With r2SCAN+D3(BJ), we obtain for fluorite-type SrCl2 [Fm-3m] (-2.4% [110] uniaxial strain, lateral dimensions fixed) an energy relative to the unstrained cell of 3.078 meV/atom and a uniaxial stress, positive in tension of -1.491 GPa.
With MACE-MPA-0+D3(BJ) (machine-learned potential), we obtain for Cd3Hg2Se5 [I-4m2] (+2% uniaxial strain parallel to [100]) an energy relative to the unstrained cell of 1.051 meV/atom and a uniaxial stress, positive in tension of 0.571 GPa.
Calculations on wurtzite CdS [P63mc] (+4.5% biaxial strain in the (0001) plane, other dimensions held) with Stillinger-Weber (force field) yield an energy relative to the unstrained cell of 44.76 meV/atom and a mean in-plane stress, positive in tension of 5.926 GPa.
With r2SCAN meta-GGA, we obtain for wurtzite CdTe [P63mc] (shear strain of +4.5% between the [11-20] and [1-100] directions) an energy relative to the unstrained cell of 2.915 meV/atom and a shear stress of 0.587 GPa.
With DFT (PBEsol), we obtain for AgCuHgGeSe4 [I-4] (+1% (100) biaxial strain, out-of-plane dimension fixed) an energy relative to the unstrained cell of 1.882 meV/atom and a mean in-plane stress, positive in tension of 1.220 GPa.
With SevenNet-l3i5 (machine-learned potential), we obtain for HfGeO4 [I41/a] (under biaxial strain of +2.4% in the (001) plane) an energy relative to the unstrained cell of 15.85 meV/atom and a mean in-plane stress, positive in tension of 9.776 GPa.
Calculations on AlBAs2 [P-4m2] (+1.5% biaxial strain in the (001) plane, other dimensions held) with optB88-vdW yield an energy relative to the unstrained cell of 5.019 meV/atom and a mean in-plane stress, positive in tension of 2.789 GPa.
Calculations on wurtzite BP (+1.6% [0001] uniaxial strain, lateral dimensions fixed) with PET-OMAD-S+D3(BJ) (machine-learned potential) yield an energy relative to the unstrained cell of 3.928 meV/atom and a uniaxial stress, positive in tension of 6.682 GPa.
Calculations on Sr4SbTe2Cl [I4/mmm] (-2.4% biaxial strain in the (100) plane) with TM yield an energy relative to the unstrained cell of 12.45 meV/atom and a mean in-plane stress, positive in tension of -2.441 GPa.
Calculations on PtNiCuAl3 [P3m1] (+2.4% uniaxial strain along [1-100]) with SOGGA11 (remark: doubtful) yield an energy relative to the unstrained cell of 1.731 meV/atom.
Calculations on La2Ag4ZnIn3 [Amm2] (+2.25% shear strain between [100] and [010]) with r2SCAN meta-GGA yield an energy relative to the unstrained cell of 1.194 meV/atom and a shear stress of 0.700 GPa.
With r2SCAN+SOC, we obtain for In4Al2PSb5 [P3m1] (+1.5% biaxial strain in the (0001) plane) an energy relative to the unstrained cell of 4.546 meV/atom and a mean in-plane stress, positive in tension of 1.503 GPa.
With WC, we obtain for gahnite (ZnAl2O4) (-2.25% uniaxial strain parallel to [110]) an energy relative to the unstrained cell of 4.170 meV/atom and a uniaxial stress, positive in tension of -6.132 GPa.
With BLYP, we obtain for cubic GaAs (+1.5% uniaxial strain parallel to [001]) an energy relative to the unstrained cell of 1.102 meV/atom and a uniaxial stress, positive in tension of 0.958 GPa.
Calculations on Au3NbTe4 [P-43m] (-1% biaxial strain in the (110) plane) with r2SCAN meta-GGA yield an energy relative to the unstrained cell of 1.183 meV/atom and a mean in-plane stress, positive in tension of -0.615 GPa.
With r2SCAN meta-GGA, we obtain for ZnHgO2 [C2/c] (-4.5% (001) biaxial strain, out-of-plane dimension fixed) an energy relative to the unstrained cell of 56.52 meV/atom and a mean in-plane stress, positive in tension of -17.23 GPa.